First-principles data

Q: What does r2SCAN give for the V_Al–He complex in hexagonal Ti₂AlC (space group P6₃/mmc, No. 194) (He adjacent to 3 Ti)?
A: The shortest He-Ti distance is 2.24 Å and the distance of He from the nearest ideal Al site (a vacated one) is 1.01 Å.

Task: estimate the r2SCAN result for interstitial helium diffusion in orthorhombic TiSi₂ (space group Cmcm, No. 63) (He at the maximum of the energy profile for [001] diffusion, with 2 Ti and 4 Si as neighbors).
Answer: shortest He-Ti distance 1.81 Å, shortest He-Si distance 2.26 Å, distance of He from the nearest ideal Ti site 1.66 Å and length of He's hop 1.77 Å